First-principles data

C interstitial defect in the vicinity of the nitrided SiO$_2$/4H-SiC{0001} polar-face interface (1.8 Å into the amorphous SiO2 from interface 1, the Si face, (0001), of 4H-SiC against nitrided SiO2, bonded to 1 C + 1 H at charge +2, bonded to 1 C + 2 Si at charge -2) was studied in HSE06 hybrid DFT (remark: one site in one model; the defect moves or rebonds away from this site; not converged with the cell's size; this method missed its lab check), where its effective correlation energy U (negative for negative-U behavior), charge state -1 equals 0.10 eV.